DFT results

| crystal | symmetry | theory | E_form [eV/atom] |
|---|---|---|---|
| HfTa3Ni2 | Fmm2 | r2SCAN | -0.2 |
| orthorhombic Co10HfY | #47 | r2SCAN | -0.1 |
| Na4Ga3Si3O12Br | P-43n | r2SCAN | -2.5 |
| RhPtSn | P63/mmc | r2SCAN | -0.4 |
| monoclinic SnSc6As2Se3 | #12 | r2SCAN | -1.6 |
| monoclinic Sc6C3S | #11 | r2SCAN | -0.9 |
| tetragonal Bi3La4Ca2N2 | #139 | r²SCAN+rVV10 | -1.3 |
| orthorhombic Ga3CuSr | #63 | r2SCAN | -0.4 |
| hexagonal AlNbTiC | #186 | r2SCAN | -0.7 |
| monoclinic InMnAu2 | #10 | r2SCAN | -0.2 |
| trigonal CuRh3Zr2 | #164 | r2SCAN | -0.7 |
| Ta3Fe8In | P3m1 | r2SCAN | 0.0 |